Calculated properties

* Fe2AlO4 spinel [Fd-3m]: r2SCAN+U (remark: not an altermagnet) spin polarisation of a current along its best direction 0.00 %, largest altermagnetic splitting 0.00 eV, mean altermagnetic splitting 0.000 eV
* CaRhGa2 [Cmcm]: r²SCAN density 6.17 g/cm³, energy above competing phases 27 meV/atom, cohesive energy 3.99 eV/atom, states at Fermi level 0.48 per eV per atom
* KBaNb2O6 [Fm-3m], (100) surface: r²SCAN surface energy 1.08 J/m2
* CsAgI2(0 0 1) slab [C2/c]: r²SCAN surface energy 0.12 J/m2
* CaYAlO4 [I4mm]: HSE06 theoretical least direct gap 5.75 eV
* CrCoGa4 [P4/mmm], double counting: fixed, bands: pbesol, kelvin: 600: PBEsol+DMFT at 600 K with a fixed double counting magnetic ions' share of the states at the poorer edge of the gap by DMFT, taken as 0 if there is no gap or a wide band sets it 0.00 %
* BaCr4O6 [P4/mmm]: r²SCAN density 5.89 g/cm³, energy above competing phases 167 meV/atom, cohesive energy 5.25 eV/atom, states at Fermi level 0.47 per eV per atom
* PtTiF7 [P-1]: r2SCAN+rVV10 formation energy -2.55 eV/atom
* Cs2Mn2InAsF6 [C2221]: r2SCANh theoretical band gap 2.74 eV
* Y3Rh2Sb3 [R-3m]: r²SCAN bulk modulus 94 GPa
* LaPd6Si3 [P21/c]: r²SCAN magnetic moment 0.00 μB/atom
* BaPbLa2Ni2Ru2O12 [R-3]: HSE06 theoretical band gap 1.70 eV
* Al5C3N [P63mc]: r²SCAN bulk modulus 176 GPa
* Sr5Sn2Ge [Pbcm]: r²SCAN volume 36.3 Å³/atom
* Ga2TiS5 [P-3m1]: r2SCAN+rVV10 volume 19.2 Å³/atom
* Cu6HfO8 [Fm-3m]: r2SCAN+U largest atomic moment 0.62 μB, magnetisation 0.00 T, lead of parallel spins over the best other order -52 meV per magnetic atom